First-principles data

compound	symmetry	system	functional	remark	result
Y₄AsSe₃	I4/mmm	Zr dopant on an Y site (Zr(Y)) (next to 2 As and 4 Se), 1/16 substitution	HSE	-	electronic density of states near the Fermi level (within about 0.4 eV) 0.361 states/eV per atom
AgP2VS6	-	neutral P-on-S antisite (site 2 of 3) in a sheet, 20-atom cell	LDA	not the ground state; doubtful	electronic density of states near the Fermi level (within about 0.4 eV) 0.399 states/eV per atom; spin polarization near the Fermi level 8.45 %; cell spin magnetic moment 0.649 μ_B; highest spin moment of any atom 1.118 μ_B
FeCu₃O₆	Cmmm	N dopant on an O site (N(O)) (4-fold site), 1/18 substitution	GGA-PBEsol	not the ground state	electronic density of states near the Fermi level (within about 0.4 eV) 0.582 states/eV per atom; spin polarization near the Fermi level 7.36 %; cell spin magnetic moment 7.945 μ_B; highest spin moment of any atom 2.788 μ_B
Dy2AuAl6Si4	R-3m	-	r²SCAN	not the ground state	electronic density of states near the Fermi level (within about 0.4 eV) 0.619 states/eV per atom; spin polarization near the Fermi level -69.43 %; highest spin moment of any atom 4.584 μ_B
half-Heusler MnPtSn	-	-	HSE	-	electronic density of states near the Fermi level (within about 0.4 eV) 0.450 states/eV per atom; spin polarization near the Fermi level -15.45 %; Voigt–Reuss–Hill shear modulus 29.24 GPa; E_VRH 80.39 GPa; stiffness matrix element C11 140.3 GPa; stiffness matrix element C12 90.03 GPa
Ti₃VC₂	P6₃/mmc	Mn dopant on a vanadium site (Mn(V)), 1/8 substitution	GGA-PBEsol	doubtful: the cells may differ in a second way, such as a distortion that only some of them made, so their differences needn't come from the stated change	electronic density of states near the Fermi level (within about 0.4 eV) 0.682 states/eV per atom
Ti₂MoAu	P4/mmm	neutral vacant Au site (Va(Au)), periodic cell with 32 atoms	GGA-PBEsol	-	electronic density of states near the Fermi level (within about 0.4 eV) 0.872 states/eV per atom
Nb₅Ni₄P₄	P1̄	As dopant on a P site (As(P)), 1/8 substitution	GGA-PBEsol	-	electronic density of states near the Fermi level (within about 0.4 eV) 0.504 states/eV per atom
Hf₂Zn	I4/mmm	Ti dopant on a Hf site (Ti(Hf)), 1/18 substitution	N12	-	electronic density of states near the Fermi level (within about 0.4 eV) 0.747 states/eV per atom
Ca₂IrPt₃Si₄	P4̄m2	neutral vacant Si site (Va(Si)) (site 2 of 3), periodic cell with 30 atoms	r²SCAN	-	electronic density of states near the Fermi level (within about 0.4 eV) 0.385 states/eV per atom
V₇Ni₆	R3̄m	Hf dopant on a vanadium site (Hf(V)) (6-fold site), 1/28 substitution	HSE	-	electronic density of states near the Fermi level (within about 0.4 eV) 0.832 states/eV per atom
CuAl2-type Ta₂Ni	-	Pd dopant on a Ni site (Pd(Ni)), 1/8 substitution	r²SCAN	-	electronic density of states near the Fermi level (within about 0.4 eV) 0.833 states/eV per atom
Sc₃Zr₃FeBi₂	P6̄2m	-	HSE12s+SOC	doubtful: the cells may differ in a second way, such as a distortion that only some of them made, so their differences needn't come from the stated change	electronic density of states near the Fermi level (within about 0.4 eV) 0.771 states/eV per atom
Sr₈Sn₆SiGe	Fmm2	-	LDA	-	electronic density of states near the Fermi level (within about 0.4 eV) 0.436 states/eV per atom
Ba₂AgGa₃	Fmmm	-	BEEF-vdW	-	electronic density of states near the Fermi level (within about 0.4 eV) 0.713 states/eV per atom
W₃Si₄	I4/mmm	Zn dopant on a Si site (Zn(Si)) (10-fold site), doped with 2.78% zinc	HSE	-	electronic density of states near the Fermi level (within about 0.4 eV) 0.186 states/eV per atom
WAs2	C2/m	Pt substituting for W, 16.7% Pt	GGA-PBEsol	-	electronic density of states near the Fermi level (within about 0.4 eV) 0.423 states/eV per atom
NbIr	P4/mmm	-	r²SCAN-L	-	electronic density of states near the Fermi level (within about 0.4 eV) 0.857 states/eV per atom
PdNiAgIn2	P3m1	-	r²SCAN-L	-	electronic density of states near the Fermi level (within about 0.4 eV) 0.499 states/eV per atom
zirconium dodecaboride (ZrB₁₂)	Fm3̄m	-	sX-LDA	-	electronic density of states near the Fermi level (within about 0.4 eV) 0.088 states/eV per atom
Sc2Rh4ZnGa	P4/mmm	neutral Rh-on-Sc antisite (site 1 of 2), 32-atom cell	rev-vdW-DF2	-	electronic density of states near the Fermi level (within about 0.4 eV) 0.431 states/eV per atom
V2AuS4	Imm2	-	LDA	-	electronic density of states near the Fermi level (within about 0.4 eV) 0.609 states/eV per atom
MgY₂Ga₂	P4/mbm	neutral Y antisite on the Ga site (Y(Ga)), periodic cell with 30 atoms	HSE	-	electronic density of states near the Fermi level (within about 0.4 eV) 0.493 states/eV per atom
CaCu2In	Pmma	neutral O interstitial, 32-atom cell	HSE12s	-	electronic density of states near the Fermi level (within about 0.4 eV) 0.303 states/eV per atom